{"compound": "Mg5TiIr6 intermetallic", "space_group": "Immm", "system": "(0 0 1) surface plane, 13.0 Å film", "method": "PET-OMAD-S (machine-learned potential)", "surface energy [J/m^2]": 1.79}
{"compound": "Ta2Mo3 intermetallic", "space_group": "R-3m", "system": "(0001) surface plane, 13.9 Å film", "method": "r²SCAN+SOC", "surface energy [J/m^2]": 3.66}